Crystal  Space group  Theory  Calculated bandgap energy [eV]  measured
SiO₂  Fd3̄m  GW (G0W0@PBE)  8.51  SiO2 (quartz, P3121): band gap = 9.0 eV (approximate)
C  Fd-3m  GW (G0W0@LDA)  5.66  band gap = 5.47 eV (diamond II)